DFT results

DFT (r2SCAN) gives ZnBeSe₄C₄N₄ [I4̄] a magnetic moment per atom of 0.00 μB/atom.
DFT (r2SCAN) predicts that ZnPt₇ [Fm3̄m] has a magnetic moment per atom of 0.00 μB/atom.
DFT (r2SCAN) predicts that Al₂Ga₃Sc₃O₁₂ [Ia3̄d] has a magnetic moment per atom of 0.00 μB/atom.
r2SCAN+rVV10 gives LiCl3·2H2O [P1] a magnetic moment per atom of 0.00 μB/atom.
DFT (r2SCAN) predicts that Cd₄PdPr [Cmmm] (remark: 4f moments left out) has a magnetic moment per atom of 0.00 μB/atom.
DFT (r2SCAN) gives RhThP [I4₁md] a magnetic moment per atom of 0.00 μB/atom.
DFT (r2SCAN) gives MgBaSbAs [P4/nmm] a magnetic moment per atom of 0.00 μB/atom.
r2SCAN+D4 predicts that NbS₂BrCl [Cm] has a magnetic moment per atom of 0.00 μB/atom.
DFT (r2SCAN) gives InCa₃ [Fm3̄m] (remark: the magnetic order is undecided) a magnetic moment per atom of 0.00 μB/atom.
DFT (r2SCAN) gives SnBaGe₃O₉ [P6̄c2] a magnetic moment per atom of 0.00 μB/atom.
DFT (r2SCAN) gives Re₃Nb₃Si₂B [Fmmm] a magnetic moment per atom of 0.00 μB/atom.
DFT (r2SCAN) gives GaLaN₂ [I4̄2d] a magnetic moment per atom of 0.00 μB/atom.
vdW-DF-cx predicts that Bi4Po3 [R-3m] has a magnetic moment per atom of 0.00 μB/atom.
DFT (r2SCAN) predicts that PdRh₂H₂ [I4/mmm] has a magnetic moment per atom of 0.38 μB/atom.
r2SCAN+rVV10 predicts that BeLiF₃ [R3c] has a magnetic moment per atom of 0.00 μB/atom.
DFT (PBEsol) predicts that Li₃P₂ [Immm] has a magnetic moment per atom of 0.00 μB/atom.